TlHg3Sb2Br3 (#57) was studied in r2SCAN+rVV10, where its nearest neighbours (Hg–Sb) equals 2.68 Å, its nearest neighbours (Hg–Br) equals 2.89 Å and its nearest neighbours (Tl–Br) equals 3.17 Å.
Within r²SCAN, Hf3NiRh2InAl2 (#38) is found to have a reflectance (450 nm) of 53 %, a reflectance (550 nm) of 52 %, a reflectance (633 nm) of 51 % and a reflectance (650 nm) of 52 %.
Na3NdTm2Te6 (#12) was studied in HSE (remark: 4f levels left out), where its calculated band gap equals 1.8 eV.
K3MgMn2Cl9 (#164) was studied in HSE, where its calculated least direct gap equals 5.51 eV.
Li4Ag4Al (#139) was studied in r²SCAN, where its resistivity times mean free path along worst axis equals 13.5 ×10⁻¹⁶ Ω m².
Within r²SCAN, CrNi7 (#187) is found to have a mean Bader basin volume (Cr) of 9.8 Å³ and a mean Bader basin volume (Ni) of 11.0 Å³.
Within r2SCAN+rVV10, LaAuSb (#8) is found to have a states at Fermi level with spin-orbit coupling of 0.40 per eV per atom.
Within r²SCAN, K2Cr3As3 (#38) is found to have a log moment slope with log volume of 0.44 and a hydrostatic bulk modulus of 30.6 GPa.